{"formula": "amorphous InGaZnO4", "case": "Ga atom (neighbours O at 1.81, 1.88, 1.90 and 2.16 Å; nearest metal Zn at 2.98 Å; 2.13 Å from the defect) at an O vacancy with one H 3.5 Å away (charge 0; as H on metal; the missing O was bonded to 1 In, 1 Ga and 2 Zn; the metals nearest to the vacant site are Zn at 1.6 Å, Ga at 2.1 Å, Zn at 2.2 Å, Zn at 2.2 Å and Zn at 3.6 Å)", "xc": "r²SCAN", "remark": "not checked against measurements; a learned potential made the glass; this method's Ga and In couplings were 30 to 70% too small in two measured radicals; the isotropic part lacks core polarization; this form is never the stable one in HSE06", "isotropic hyperfine parameter for ⁶⁹Ga [MHz]": 198, "smallest-magnitude principal value of the ⁶⁹Ga hyperfine tensor [MHz]": 163, "principal ⁶⁹Ga hyperfine coupling constant of intermediate magnitude [MHz]": 167, "principal ⁶⁹Ga HFCC (largest in magnitude) [MHz]": 263}